crystal  symmetry  method  E$_{form}$ [eV atom⁻¹]
Pt$_2$NiCu$_5$  #12  PBEsol  0.0